Simulation summary

LDA on r²SCAN+rVV10 geometries gives a free-standing (001) film of 10 cation layers cut from rutile (P42/mnm) TiO2 (2×2 cell, with 4 NH3 taken up on each face per 84 Å² cell) (remark: not checked against measurements; sensitive to the arrangement of H) an abs(E_vac(top face) − E_vac(bottom face)) of 0.01 eV.

LDA on r²SCAN+rVV10 geometries gives a substrate-free HfO2 film 5 cation layers thick, cut parallel to the (111) plane of the cubic Fm-3m crystal (each surface carrying 2 added H2O per 44 Å²) (remark: not checked against measurements; the film left that phase as it relaxed, and what it became depends on the search; sensitive to the arrangement of H) an abs(E_vac(top face) − E_vac(bottom face)) of 0.00 eV.

r²SCAN+rVV10 predicts that a free-standing (110) film of 10 cation layers cut from zinc blende (F-43m) AlN (2×2 slab supercell, top and bottom each binding 3 HF per 54 Å² cell, (hkl) in the 4.4 × 4.4 × 4.4 Å setting) (remark: not checked against measurements; sensitive to the arrangement of H) has an abs(E_vac(top face) − E_vac(bottom face)) of 0.00 eV and an ionisation energy minus that of the adsorbate-free film (taken from the bulk valence band edge, mean of both sides) of 1.56 eV.

PBEsol on r²SCAN+rVV10 geometries gives a freestanding (110)-oriented monoclinic ZrO2 (P21/c) thin film with a thickness of 8 cation layers (each surface carrying 2 added H2O per 39 Å²) (remark: not checked against measurements; sensitive to the arrangement of H) an abs(E_vac(top face) − E_vac(bottom face)) of 0.02 eV.

LDA on r²SCAN+rVV10 geometries predicts that a freestanding (-101)-oriented monoclinic Hf0.5Zr0.5O2 (P21/c) thin film with a thickness of 8 cation layers (cations ordered in alternating Hf and Zr planes, 3 HF per surface, in-plane cell area 35 Å²) (remark: not checked against measurements; sensitive to the arrangement of H) has an abs(E_vac(top face) − E_vac(bottom face)) of 0.00 eV.

r²SCAN+rVV10 gives a free-standing α-Al2O3(10-10) thin film (corundum, R-3c, 12 cation layers) (planes indexed using lattice constants 4.8, 4.8, 13.0 Å, after adsorption of 6 H2O on each face of the 62 Å² cell) (remark: not checked against measurements; sensitive to the arrangement of H) an abs(E_vac(top face) − E_vac(bottom face)) of 0.00 eV.

r²SCAN on r²SCAN+rVV10 geometries gives a free-standing (100) film of 6 cation layers cut from β (C2/m) Ga2O3 (indexed on a 12.2 × 3.0 × 5.8 Å cell, 2×1 cell, with 2 NH3 taken up on each face per 35 Å² cell) (remark: not checked against measurements; some molecules are loosely bound and turn easily; sensitive to the arrangement of H) an abs(E_vac(top face) − E_vac(bottom face)) of 0.00 eV.

r²SCAN+rVV10 gives the 10-cation-layer free-standing (11-20) slab of hexagonal wurtzite GaN (P63mc) (each surface carrying 1 added H2O per 29 Å²) (remark: not checked against measurements; sensitive to the arrangement of H) an abs(E_vac(top face) − E_vac(bottom face)) of 0.00 eV and an ionisation energy minus that of the adsorbate-free film (taken from the bulk valence band edge, mean of both sides) of 0.85 eV.

LDA on r²SCAN+rVV10 geometries predicts that a self-standing CeO2(111) film of 5 cationic layers derived from the bulk Fm-3m fluorite structure (each surface carrying 5 added H2O per 51 Å²) (remark: not checked against measurements; some molecules are loosely bound and turn easily; sensitive to the arrangement of H) has an abs(E_vac(top face) − E_vac(bottom face)) of 0.00 eV.

LDA on r²SCAN+rVV10 geometries predicts that a free-standing rock-salt (Fm-3m) MgO(100) slab with 8 cation layers (double-sided adsorption, 4 H2O per side per (2×2) cell of 35 Å²) (remark: not checked against measurements; sensitive to the arrangement of H) has an abs(E_vac(top face) − E_vac(bottom face)) of 0.00 eV.